DFT results

* CMoTi (Pmn2_1): PET-OMAD-S (machine-learned potential) ΔE_f -0.56 eV per atom
* AsNa4PZn (R3m): SCAN (remark: doubtful: it includes the strain energy of another functional's geometry) ΔE_f -0.50 eV per atom
* Al7As3InN5 (Pm): r2SCAN+D3(BJ) ΔE_f -0.71 eV per atom
* nickel disilicide (NiSi2) (Fm-3m): PET-OMat-S (machine-learned potential) ΔE_f -0.35 eV per atom; vs expt.: formation enthalpy -85.8 kJ/mol
* Rb2TeO3 (P321): r2SCAN+D3(BJ) ΔE_f -1.65 eV per atom
* KTlH2Cl4 (I422): GGA-PBEsol ΔE_f -1.07 eV per atom
* Ga6AlSb7 (R3m): r²SCAN ΔE_f -0.24 eV per atom
* GeNa2SeTe (P2_1/m): SevenNet-0 (machine-learned potential) ΔE_f -0.69 eV per atom
* MoSi2-type AlAu2: PET-OMAD-S (machine-learned potential) ΔE_f -0.35 eV per atom; vs expt.: AlAu2 (phase not stated): formation enthalpy -25 kcal/mol (298 K)
* GeV5 (Cmmm): BLYP (remark: doubtful: it includes the strain energy of another functional's geometry) ΔE_f -0.07 eV per atom
* potassium aurate(III) (KAuO2) (Cmcm): RPA@r2SCAN ΔE_f -0.84 eV per atom
* Cd2Cs2SnTe4 (C2/m): PET-OMAD-S (machine-learned potential) ΔE_f -0.65 eV per atom
* Cl6IrKRb2 (I4/m): PET-MAD-S 1.6 (machine-learned potential) ΔE_f -1.67 eV per atom
* CaMg3N6P2 (P1): GGA-PBEsol ΔE_f -1.05 eV per atom
* Cs3KRb2Au3Cl3 (Cm): SCAN+rVV10 ΔE_f -1.27 eV per atom
* NiPtV10 (P-1): GGA-PBEsol ΔE_f -0.19 eV per atom
* K3Al2GaSb3H3 (Cm): MACE-MPA-0+D3(BJ) (machine-learned potential) ΔE_f -0.36 eV per atom
* N3RuW2 (Cm): SevenNet-0 (machine-learned potential) ΔE_f -0.10 eV per atom
* Zn3GaAlO6 (R3m): r2SCAN+D4 ΔE_f -2.07 eV per atom
* KYS2 (P-3m1): r²SCAN ΔE_f -2.16 eV per atom
* CsSbS2 (R-3m): GGA-PBEsol ΔE_f -0.71 eV per atom
* T-yttrium orthoniobate: WC (remark: doubtful: it includes the strain energy of another functional's geometry) ΔE_f -3.33 eV per atom
* Cd2Rb2SnTe4 (C2/m): HSE ΔE_f -0.74 eV per atom
* AgNSr6 (C2/m): DFT-LDA ΔE_f -0.38 eV per atom